Computed values

TmLuO2(O2) in P21/m | HSE06, on the structure from r²SCAN+rVV10 | electronic permittivity in HSE06 3.65